{"formula": "Cu3Au-type PdCu3", "case": "-3% [111] uniaxial strain", "xc": "HSE06 hybrid DFT", "density of states within about 0.2 eV of the Fermi level [states/eV per atom]": 0.244, "mean Fermi velocity [10⁵ m/s]": 10.05, "energy relative to the unstrained cell [meV/atom]": 6.563, "uniaxial stress, positive in tension [GPa]": -5.603}